With DD-PBE0 on HSE06 geometries, we obtain for Mo on C's site in C (Fd-3m) (charge -1, spin 1/2, about D2d symmetry) a net spin on all the C atoms of 0.29 electrons and a net spin on all the Mo atoms of 0.71 electrons.
Calculations on a Ru$_\text{i}$ center in 4H-SiC (4H phase, S = 1/2 center with net charge -1 e, local symmetry close to C1) with PBEsol on HSE06 geometries yield a net spin on all the C atoms of 0.50 electrons, a net spin on all the Ru atoms of 0.27 electrons and a net spin on all the Si atoms of 0.23 electrons.
With HSE06, we obtain for a nearest-neighbor C$_\text{O}$–H$_\text{i}$ pair in ferroelectric orthorhombic HfO$_{2}$ (S = 1/2 center of charge 0 and roughly C1 symmetry, on the O site coordinated by 3 Hf at 2.10 Å on average) (remark: this charge is never the stable one; the electron may be partly the host's own) a net spin on all the C atoms of 0.66 electrons, a net spin on all the H atoms of 0.06 electrons, a net spin on all the Hf atoms of 0.11 electrons and a net spin on all the O atoms of 0.17 electrons.
With DD-PBE0 on HSE06 geometries, we obtain for C on N's site next to Si on N's site in β-Si3N4 (P63/m) (charge +1, spin 1/2, on the N site with 3 Si at a mean 1.73 Å and the N site with 3 Si at a mean 1.73 Å, about C1 symmetry) (remark: this charge is never the stable one) a net spin on all the C atoms of 0.00 electrons, a net spin on all the N atoms of 0.39 electrons and a net spin on all the Si atoms of 0.60 electrons.
With PBEsol on HSE06 geometries, we obtain for a nearest-neighbor C$_\text{P}$–Cd$_\text{In}$ pair in zinc-blende InP (S = 1/2 center, net charge -1, symmetry ~C3v) a net spin on all the C atoms of 0.49 electrons, a net spin on all the Cd atoms of 0.05 electrons, a net spin on all the In atoms of 0.04 electrons and a net spin on all the P atoms of 0.42 electrons.